Simulation summary

gaseous cyclo[C(CHCHO)CHCHCHCH], 10 Pa in 100 Pa of N2
functional: unimolecular rate theory on ωB97M-V//PBE0-D3(BJ)
remark: this method missed its lab check on main-group rates; faster routes may be missing
log₁₀ k_uni,tot (s⁻¹), upper bound for one-step decomposition at T = 100 °C: -25.5
log₁₀ k_uni,tot (s⁻¹), upper bound for one-step decomposition at T = 200 °C: -16.5
log₁₀ k_uni,tot (s⁻¹), upper bound for one-step decomposition at T = 300 °C: -10.7
log₁₀ k_uni,tot (s⁻¹), upper bound for one-step decomposition at T = 400 °C: -6.5
minimum possible temperature for the overall single-step unimolecular decomposition rate to reach 0.01 s⁻¹: 560 °C